- Zn₄RbP₃ (P4/mmm, tetragonal): HSE06 with spin-orbit coupling m*_DOS,e (n side) 0.57 m₀, calculated Eg^dir − Eg 0.00 eV
- In₂TeSe₄ (I4/m, tetragonal): HSE06 with spin-orbit coupling m*_DOS,e (n side) 0.62 m₀, calculated Eg^dir − Eg 0.14 eV
- BiPtSbO6 (P-31c): HSE06 with spin-orbit coupling m*_DOS,e (n side) 2.45 m₀, calculated Eg^dir − Eg 0.05 eV
- AcN (P63mc): HSE06 with spin-orbit coupling m*_DOS,e (n side) 0.27 m₀, calculated Eg^dir − Eg 0.67 eV